Calculated properties

PET-MAD-S 1.6 (machine-learned potential) predicts that AlWTi2 (P4/mmm) has an elastic stiffness c44 of 71.97 GPa, a polycrystalline Poisson's ratio ν (Hill average) of 0.314, a longitudinal acoustic velocity (polycrystalline average) of 5.263 km s⁻¹, a polycrystalline shear wave velocity of 2.740 km s⁻¹ and a θD from the mean sound velocity of 361.8 K. MACE-MPA-0 (machine-learned potential) predicts that Mn3Fe2Co2 (R3m) has an elastic stiffness c44 of 75.92 GPa, a polycrystalline Poisson's ratio ν (Hill average) of 0.245, a longitudinal acoustic velocity (polycrystalline average) of 5.392 km s⁻¹, a polycrystalline shear wave velocity of 3.135 km s⁻¹ and a θD from the mean sound velocity of 469.1 K. EAM (force field) gives Cu9NiPt2 (P-3m1) an elastic stiffness c44 of 50.52 GPa, a polycrystalline Poisson's ratio ν (Hill average) of 0.334, a longitudinal acoustic velocity (polycrystalline average) of 4.380 km s⁻¹, a polycrystalline shear wave velocity of 2.186 km s⁻¹ and a θD from the mean sound velocity of 322.2 K. MACE-MPA-0 (machine-learned potential) gives FeRhCu2 (I-4m2) an elastic stiffness c44 of 85.44 GPa, a polycrystalline Poisson's ratio ν (Hill average) of 0.343, a longitudinal acoustic velocity (polycrystalline average) of 5.186 km s⁻¹, a polycrystalline shear wave velocity of 2.538 km s⁻¹ and a θD from the mean sound velocity of 363.5 K. DFT-PBEsol gives VWMoRu (F-43m) an elastic stiffness c44 of 115.0 GPa, a polycrystalline Poisson's ratio ν (Hill average) of 0.318, a longitudinal acoustic velocity (polycrystalline average) of 5.969 km s⁻¹, a polycrystalline shear wave velocity of 3.084 km s⁻¹ and a θD from the mean sound velocity of 423.0 K. SevenNet-0+D3(BJ) (machine-learned potential) predicts that Ca2HFCl2 (P-4m2) has an elastic stiffness c44 of 35.55 GPa, a polycrystalline Poisson's ratio ν (Hill average) of 0.285, a longitudinal acoustic velocity (polycrystalline average) of 5.829 km s⁻¹, a polycrystalline shear wave velocity of 3.196 km s⁻¹ and a θD from the mean sound velocity of 415.2 K. PET-MAD-S 1.6 (machine-learned potential) predicts that AgZrHf (P4/mmm) has an elastic stiffness c44 of 74.08 GPa, a polycrystalline Poisson's ratio ν (Hill average) of 0.305, a longitudinal acoustic velocity (polycrystalline average) of 4.002 km s⁻¹, a polycrystalline shear wave velocity of 2.119 km s⁻¹ and a θD from the mean sound velocity of 255.9 K. DFT-PBEsol gives AgBa2O2F (R-3m) an elastic stiffness c44 of 11.90 GPa, a polycrystalline Poisson's ratio ν (Hill average) of 0.383, a longitudinal acoustic velocity (polycrystalline average) of 3.521 km s⁻¹, a polycrystalline shear wave velocity of 1.536 km s⁻¹ and a θD from the mean sound velocity of 184.2 K. PET-MAD-S 1.6+D3(BJ) (machine-learned potential) gives CuAuF6 (R-3) an elastic stiffness c44 of 30.09 GPa, a polycrystalline Poisson's ratio ν (Hill average) of 0.198, a longitudinal acoustic velocity (polycrystalline average) of 2.969 km s⁻¹, a polycrystalline shear wave velocity of 1.822 km s⁻¹ and a θD from the mean sound velocity of 253.9 K. PET-OMat-S (machine-learned potential) gives Cu5Mo (R32) an elastic stiffness c44 of 27.38 GPa, a largest normal-mode wavenumber at the simulation cell's Brillouin-zone center of 237.2 cm⁻¹, a polycrystalline Poisson's ratio ν (Hill average) of 0.380, a longitudinal acoustic velocity (polycrystalline average) of 4.835 km s⁻¹, a polycrystalline shear wave velocity of 2.126 km s⁻¹ and a θD from the mean sound velocity of 306.4 K. PET-OMat-S (machine-learned potential) predicts that Cu2Sb-type AlMnGe has an elastic stiffness c44 of 59.88 GPa, a polycrystalline Poisson's ratio ν (Hill average) of 0.283, a longitudinal acoustic velocity (polycrystalline average) of 5.909 km s⁻¹, a polycrystalline shear wave velocity of 3.252 km s⁻¹ and a θD from the mean sound velocity of 438.9 K. PET-OMAD-S (machine-learned potential) predicts that TiRhGe (P63/mmc) has an elastic stiffness c44 of 19.57 GPa, a polycrystalline Poisson's ratio ν (Hill average) of 0.385, a longitudinal acoustic velocity (polycrystalline average) of 5.218 km s⁻¹, a polycrystalline shear wave velocity of 2.255 km s⁻¹ and a θD from the mean sound velocity of 312.4 K. DFT-r2SCAN gives RbBrF (I4/mmm) an elastic stiffness c44 of 4.06 GPa, a polycrystalline Poisson's ratio ν (Hill average) of 0.328, a longitudinal acoustic velocity (polycrystalline average) of 3.000 km s⁻¹, a polycrystalline shear wave velocity of 1.518 km s⁻¹ and a θD from the mean sound velocity of 169.4 K. PET-OMat-S (machine-learned potential) gives FeV3Nb2 (P6_3/mmc) an elastic stiffness c44 of 72.68 GPa, a polycrystalline Poisson's ratio ν (Hill average) of 0.332, a longitudinal acoustic velocity (polycrystalline average) of 6.138 km s⁻¹, a polycrystalline shear wave velocity of 3.082 km s⁻¹ and a θD from the mean sound velocity of 419.7 K. PET-OMAD-S (machine-learned potential) gives Hf4GeC2Bi (P-6m2) an elastic stiffness c44 of 82.13 GPa, a polycrystalline Poisson's ratio ν (Hill average) of 0.277, a longitudinal acoustic velocity (polycrystalline average) of 4.319 km s⁻¹, a polycrystalline shear wave velocity of 2.400 km s⁻¹ and a θD from the mean sound velocity of 311.8 K. PET-OMat-S (machine-learned potential) predicts that Al3Ag4MgCa2 (P-4m2) has an elastic stiffness c44 of 22.11 GPa and a polycrystalline Poisson's ratio ν (Hill average) of 0.394. PET-OMat-S (machine-learned potential) gives In3La12Mg (P4/mmm) an elastic stiffness c44 of 21.70 GPa and a polycrystalline Poisson's ratio ν (Hill average) of 0.296. SevenNet-0 (machine-learned potential) predicts that ordered Sn0.125Ge0.625Si0.25 (I-4) has an elastic stiffness c44 of 19.26 GPa, a polycrystalline Poisson's ratio ν (Hill average) of 0.351, a hardness (Vickers, empirical estimate) of 2.698 GPa, a longitudinal acoustic velocity (polycrystalline average) of 4.086 km s⁻¹, a polycrystalline shear wave velocity of 1.957 km s⁻¹ and a θD from the mean sound velocity of 227.3 K. MACE-MPA-0 (machine-learned potential) gives CaZnGe2N4 (I-4) an elastic stiffness c44 of 105.4 GPa, a largest normal-mode wavenumber at the simulation cell's Brillouin-zone center of 718.6 cm⁻¹, a polycrystalline Poisson's ratio ν (Hill average) of 0.310, a longitudinal acoustic velocity (polycrystalline average) of 6.532 km s⁻¹, a polycrystalline shear wave velocity of 3.427 km s⁻¹ and a θD from the mean sound velocity of 487.3 K. PET-OMAD-S (machine-learned potential) gives CaPtPdGa2 (P4/nmm) an elastic stiffness c44 of 28.03 GPa, a polycrystalline Poisson's ratio ν (Hill average) of 0.408, a longitudinal acoustic velocity (polycrystalline average) of 3.822 km s⁻¹, a polycrystalline shear wave velocity of 1.504 km s⁻¹ and a θD from the mean sound velocity of 192.1 K. PET-OMat-S (machine-learned potential) gives InCdTiCl6 (P312) an elastic stiffness c44 of 5.30 GPa, a polycrystalline Poisson's ratio ν (Hill average) of 0.353, a longitudinal acoustic velocity (polycrystalline average) of 2.808 km s⁻¹, a polycrystalline shear wave velocity of 1.340 km s⁻¹ and a θD from the mean sound velocity of 144.4 K. PET-OMat-S (machine-learned potential) gives Co3Ni2Cu3 (R3m) an elastic stiffness c44 of 63.48 GPa and a polycrystalline Poisson's ratio ν (Hill average) of 0.307. PET-OMat-S (machine-learned potential) gives Pt4Rh5Fe (P4/mmm) (remark: not the ground state) an elastic stiffness c44 of 120.0 GPa, a polycrystalline Poisson's ratio ν (Hill average) of 0.290, a longitudinal acoustic velocity (polycrystalline average) of 4.542 km s⁻¹, a polycrystalline shear wave velocity of 2.472 km s⁻¹ and a θD from the mean sound velocity of 337.1 K. MACE-MPA-0 (machine-learned potential) gives Sn2Al3PdMg3 (P-62m) an elastic stiffness c44 of 23.25 GPa, a largest normal-mode wavenumber at the simulation cell's Brillouin-zone center of 282.6 cm⁻¹, a polycrystalline Poisson's ratio ν (Hill average) of 0.355, a longitudinal acoustic velocity (polycrystalline average) of 4.273 km s⁻¹, a polycrystalline shear wave velocity of 2.026 km s⁻¹ and a θD from the mean sound velocity of 247.8 K. vdW-DF2 gives AlMg2NaS4 (I-42m) an elastic stiffness c44 of 30.60 GPa, a polycrystalline Poisson's ratio ν (Hill average) of 0.327, a longitudinal acoustic velocity (polycrystalline average) of 6.102 km s⁻¹, a polycrystalline shear wave velocity of 3.095 km s⁻¹ and a θD from the mean sound velocity of 359.9 K. PET-OMat-S (machine-learned potential) gives Hf7C2N5 (I4/mmm) an elastic stiffness c44 of 132.8 GPa and a polycrystalline Poisson's ratio ν (Hill average) of 0.241. PET-OMat-S (machine-learned potential) gives GaIn6As7 (R3m) an elastic stiffness c44 of 23.35 GPa, a polycrystalline Poisson's ratio ν (Hill average) of 0.270 and a hardness (Vickers, empirical estimate) of 4.001 GPa. EAM (force field) predicts that Al2CuCo3 (P3m1) (remark: doubtful: it relaxed to a cell whose proportions differ from the given one's by over 8%) has an elastic stiffness c44 of 29.59 GPa, a polycrystalline Poisson's ratio ν (Hill average) of 0.326, a longitudinal acoustic velocity (polycrystalline average) of 4.640 km s⁻¹, a polycrystalline shear wave velocity of 2.355 km s⁻¹ and a θD from the mean sound velocity of 335.1 K. PET-OMAD-S (machine-learned potential) gives TiV2 (P63/mmc) an elastic stiffness c44 of 14.93 GPa, a polycrystalline Poisson's ratio ν (Hill average) of 0.416, a longitudinal acoustic velocity (polycrystalline average) of 5.543 km s⁻¹, a polycrystalline shear wave velocity of 2.105 km s⁻¹ and a θD from the mean sound velocity of 293.0 K. PET-OMat-S (machine-learned potential) gives ordered Hf2Al0.25Ga0.75N (R-3m) an elastic stiffness c44 of 74.67 GPa, a largest normal-mode wavenumber at the simulation cell's Brillouin-zone center of 527.5 cm⁻¹, an energy of mixing ΔE_mix (reference states: Hf2GaN and Hf2AlN, both in space group R-3m) of 3.860 meV/atom, a polycrystalline Poisson's ratio ν (Hill average) of 0.280, a longitudinal acoustic velocity (polycrystalline average) of 4.687 km s⁻¹ and a polycrystalline shear wave velocity of 2.591 km s⁻¹. DFT-PBEsol predicts that KFr2Cl3 (P-3m1) has an elastic stiffness c44 of 11.84 GPa, a polycrystalline Poisson's ratio ν (Hill average) of 0.302, a longitudinal acoustic velocity (polycrystalline average) of 2.398 km s⁻¹, a polycrystalline shear wave velocity of 1.276 km s⁻¹ and a θD from the mean sound velocity of 125.4 K. PET-OMAD-S (machine-learned potential) predicts that Zr4Mg3 (P6_3/m) has an elastic stiffness c44 of 26.45 GPa, a polycrystalline Poisson's ratio ν (Hill average) of 0.302, a longitudinal acoustic velocity (polycrystalline average) of 4.770 km s⁻¹, a polycrystalline shear wave velocity of 2.541 km s⁻¹ and a θD from the mean sound velocity of 302.2 K.